{"formula": "rhombohedral Cd4ZnSTe4", "sg": "R3m, no. 160", "case": "-0.5% biaxial strain in the (11-20) plane", "xc": "DFT-LDA", "strain energy per atom [meV/atom]": 0.393, "⟨σ∥⟩ (tension positive) [GPa]": -0.407}
{"formula": "ScAlN2", "sg": "P-4m2", "case": "+1% biaxial strain in the (001) plane", "xc": "DFT (PBEsol)", "strain energy per atom [meV/atom]": 1.236, "⟨σ∥⟩ (tension positive) [GPa]": 1.660}
{"formula": "indium monoantimonide", "case": "+2% uniaxial strain along [110]", "xc": "PET-OMAD-S+D3(BJ) (machine-learned potential)", "strain energy per atom [meV/atom]": 2.089, "uniaxial stress (+ tensile, − compressive) [GPa]": 1.059}
{"formula": "tetragonal MnGaGe", "sg": "P4/nmm, no. 129", "case": "-2.4% uniaxial strain along [100]", "xc": "AM05", "remark": "doubtful", "strain energy per atom [meV/atom]": 2.683}